[r²SCAN] wolframite-type ScTaO4 [P2/c], Ag-for-Sc substitution, 1 in 4: total spin magnetic moment of the cell = 2 μ_B, highest spin moment of any atom = 0.811 μ_B
[revTPSS] chalcopyrite AgGaS2 [I-42d], Te substituting for Ag, 25% Te: total spin magnetic moment of the cell = 1 μ_B, highest spin moment of any atom = 0.355 μ_B
[r2SCAN+rVV10] KCrSeTe [R3m], neutral Se vacancy, 28-atom cell: total spin magnetic moment of the cell = 23 μ_B, highest spin moment of any atom = 3.528 μ_B
[AM05] TeSe3O [P1], I-for-Se substitution (site 4 of 6), 1 in 18: total spin magnetic moment of the cell = 1.001 μ_B, highest spin moment of any atom = 0.254 μ_B
[r²SCAN] metacinnabar (HgS), Ag-for-Hg substitution, 1 in 27 (remark: doubtful): total spin magnetic moment of the cell = 0.494 μ_B, highest spin moment of any atom = 0.054 μ_B
[r2SCAN+D3(BJ)] Sr2YAsO6 [R-3], neutral Sr vacancy, 30-atom cell: total spin magnetic moment of the cell = 2 μ_B, highest spin moment of any atom = 0.314 μ_B
[GGA-PBEsol] SrCu2O2 [I4_1/amd], N-for-O substitution, 25% N (remark: doubtful: the moment doesn't fit the electron count, so bands are partly filled on this k-mesh): total spin magnetic moment of the cell = 0.794 μ_B, highest spin moment of any atom = 0.176 μ_B
[LDA] CdZnI4 [P-4m2], Ga substituting for Zn, 1 in 4 (remark: doubtful): total spin magnetic moment of the cell = 0.113 μ_B, highest spin moment of any atom = 0.028 μ_B
[AK13] Zn2Cr3AlSe8 [R-3m], neutral Cr interstitial, 28-atom cell: total spin magnetic moment of the cell = 24 μ_B, highest spin moment of any atom = 4.031 μ_B
[CAM-B3LYP] HfVBr6 [P-31m], neutral Hf self-interstitial, 24-atom cell: total spin magnetic moment of the cell = 7 μ_B, highest spin moment of any atom = 2.578 μ_B
[r2SCAN+rVV10] Cs2RuCl2Br4 [I4/mmm], neutral Cl-on-Br antisite, 36-atom cell: total spin magnetic moment of the cell = 8 μ_B, highest spin moment of any atom = 1.474 μ_B
[GGA-PBEsol] CrSbSe3 [Pnma], Hg substituting for Sb, 1 in 8: total spin magnetic moment of the cell = 23 μ_B, highest spin moment of any atom = 2.839 μ_B
[GGA-PBEsol] AgNCO [R-3], Co-for-Ag substitution, 1 in 6: total spin magnetic moment of the cell = 2 μ_B, highest spin moment of any atom = 1.680 μ_B
[r²SCAN] rhombohedral BiFeO3, Pt-for-Bi substitution, 1 in 8: total spin magnetic moment of the cell = 1 μ_B, highest spin moment of any atom = 3.882 μ_B
[TASK] AgAlS2 [P3m1], Pt-for-Al substitution, 1 in 9: total spin magnetic moment of the cell = 1 μ_B, highest spin moment of any atom = 0.442 μ_B
[r²SCAN] H4CrO2Cl2 [C2/m], S-for-O substitution, 1 in 6 (remark: not the ground state): total spin magnetic moment of the cell = 12 μ_B, highest spin moment of any atom = 3.314 μ_B